Sr3Co2O4Cl2 in I4/mmm by r2SCAN+U (remark: without LO-TO splitting) -> top zone-centre optical mode 506 cm⁻¹
Br2Hg3Te2 in I213, mobile electrons by HSE06 + SOC -> thermopower at 600 K for a doping level of 1e+18 cm⁻³ -591 μV/K, thermopower at 600 K for a doping level of 1e+19 cm⁻³ -394 μV/K, thermopower at 600 K for a doping level of 1e+20 cm⁻³ -205 μV/K, thermopower at 600 K for a doping level of 1e+21 cm⁻³ -71 μV/K
BaO9V4 in P2/c, at 600 K by r2SCAN+U -> median MFP of heat-carrying phonons 8.2 nm, median heat-carrier speed 2.6 km s⁻¹, median phonon lifetime (heat-carrying modes) 3.9 ps
Ca2Se4Zr in Pbam by r2SCAN+rVV10 -> specific isochoric heat capacity cv at T = 298 K 0.342 kJ/(kg K)
N3NbSr2 in C2/c by r²SCAN -> average phonon frequency of the Sr atoms 129 cm⁻¹, average phonon frequency of the Nb atoms 271 cm⁻¹, average phonon frequency of the N atoms 434 cm⁻¹
Ba3In2O5Se in P4/mmm, mobile electrons by r2SCAN + SOC (remark: The undoped crystal's own electrons and holes change the coefficient by 10 μV/K or more up to 10¹⁸ per cm³ at 900 K, and the second set's often at heavier doping and lower temperature too. Those values hang on the gap, and on giving electrons and holes the same relaxation time. r2SCAN usually makes a gap too narrow. HSE06 gives these bands a gap of 1.31 eV) -> thermopower at 300 K for a doping level of 1e+18 cm⁻³ -302 μV/K, thermopower at 300 K for a doping level of 1e+19 cm⁻³ -128 μV/K, thermopower at 300 K for a doping level of 1e+20 cm⁻³ -34 μV/K
Al3As2CuSe2 in P-4m2 by r²SCAN (remark: signs depend on the cell's orientation) -> piezoelectric matrix element d15 (strain-charge form) -0.2 pC/N, piezoelectric matrix element d31 (strain-charge form) -0.1 pC/N
lithium niobate-type zinc metagermanate by r²SCAN (remark: signs depend on the cell's orientation) -> piezoelectric matrix element d15 (strain-charge form) 1.1 pC/N, piezoelectric matrix element d22 (strain-charge form) 0.6 pC/N, piezoelectric matrix element d31 (strain-charge form) -0.7 pC/N, piezoelectric matrix element d33 (strain-charge form) 6.4 pC/N
MgN5O2P3Sr in P21/c by r²SCAN -> upper limit of the phonon spectrum 1234 cm⁻¹, highest zone-center longitudinal optical phonon frequency 1234 cm⁻¹, average phonon frequency 542 cm⁻¹, Debye temperature ΘD based on the mean phonon frequency ⟨ω⟩ 1040 K, widest gap in the phonon density of states 57 cm⁻¹, zero-point energy 100.8 meV/atom
Cu2S3Sr2 in C2/m, mobile electrons by HSE06 + SOC -> thermopower at 600 K for a doping level of 1e+18 cm⁻³ -565 μV/K, thermopower at 600 K for a doping level of 1e+19 cm⁻³ -368 μV/K, thermopower at 600 K for a doping level of 1e+20 cm⁻³ -183 μV/K, thermopower at 600 K for a doping level of 1e+21 cm⁻³ -47 μV/K
Li2EuSiO4 in P3121 by PBEsol+U -> stiffness matrix element C11 164 GPa, stiffness matrix element C12 54.5 GPa, stiffness matrix element C13 55.8 GPa, stiffness matrix element C33 195 GPa, stiffness matrix element C44 58.9 GPa, stiffness matrix element C14 8.1 GPa
BaNb2O4 in Pbcm by r²SCAN -> formation energy per atom -2.85 eV atom⁻¹